Calculated properties

Within r²SCAN molecular dynamics, the recoil ejection of H from the surface of rearranged form of amorphous Si3N4 with NH2 and NH (kick along the outward normal to the H atom, which has 1 H-N bond to the surface and is outermost, 1.16 nm² cell at 0 K, one trajectory after a recoil of 5.724 eV) (remark: a learned potential made the glass) is found to have a net upward shift of the hydrogen atom 1.74 fs into the trajectory of 0.53 angstrom, a net upward shift of the hydrogen atom 4.16 fs into the trajectory of 1.03 angstrom, a net upward shift of the hydrogen atom 8.98 fs into the trajectory of 1.52 angstrom, a net upward shift of the hydrogen atom 16.58 fs into the trajectory of 2.02 angstrom and a net upward shift of the hydrogen atom 24.5 fs into the trajectory of 2.53 angstrom.
Within r²SCAN molecular dynamics, the recoil ejection of H from the surface of rearranged form of amorphous SiO2 with OH (kick along the outward normal to the H atom, which has 1 H-O bond to the surface and is outermost, 1.45 nm² cell at 0 K, one trajectory after a recoil of 7.065 eV) (remark: a learned potential made the glass) is found to have a net upward shift of the hydrogen atom 1.51 fs into the trajectory of 0.54 angstrom, a net upward shift of the hydrogen atom 3.28 fs into the trajectory of 1.05 angstrom, a net upward shift of the hydrogen atom 6.06 fs into the trajectory of 1.55 angstrom, a net upward shift of the hydrogen atom 11.09 fs into the trajectory of 2.04 angstrom and a net upward shift of the hydrogen atom 18.79 fs into the trajectory of 2.52 angstrom.